{"formula": "defect chalcopyrite Al₂CdTe₄", "case": "F_Te", "xc": "r²SCAN+rVV10 with HSE06 band edges", "(+1/−1) defect level above the top of the valence band [eV]": 1.43, "(+1/−1) defect level below the bottom of the conduction band [eV]": 1.14}